At the r2SCAN+rVV10 level, CaCu2O3 (Pmmn) shows a shear modulus of 29 GPa and a Young's modulus of 78 GPa.

According to DFT (r2SCAN), Nb$_{48}$BeSi$_{15}$ (P1, triclinic) has a shear modulus of 77 GPa and a Young's modulus of 204 GPa.

According to r2SCAN+rVV10, RbLi3Se2 (C2/m) has a shear modulus of 14 GPa and a Young's modulus of 36 GPa.

At the DFT (r2SCAN) level, LaIrGe$_{3}$ (I4mm, tetragonal) shows a shear modulus of 55 GPa and a Young's modulus of 142 GPa.